Computed values

formula, case, functional, remark, 298 K enthalpy referenced to the isolated reactants [kJ mol⁻¹]
intermediate of the gas-phase ligand exchange Zr(N(CH3)2)4 + BH3 → ZrH(N(CH3)2)3 + BH2N(CH3)2, "spin singlet, original and newly formed bonds coexisting", PBE0-D3(BJ)//ωB97X-D3(BJ), not checked against measurements, -221.6
reactant complex of the gas-phase ligand exchange Ir(acac)(cod) + Al(CH3)3 → Ir(CH3)(cod) + Al(acac)(CH3)2, "singlet; acac: acetylacetonate, cod: 1,5-cyclooctadiene", PBE0-D3(BJ)//ωB97X-D3(BJ), not checked against measurements, -57.5
reactant complex (RC) for the ligand-exchange reaction InH(CH3)2 + AlH3 → InH2(CH3) + AlH2(CH3) in the gas phase, total electron spin 0, ωB97M-V//ωB97X-D3(BJ), not checked against measurements, -116.6
reactant complex of the gas-phase addition WO2Cl2 + SiCl(CH3)3 → WO(Si(CH3)3(O))Cl3, total electron spin 0, r²SCAN-D4//ωB97X-D3(BJ), not checked against measurements, -17.8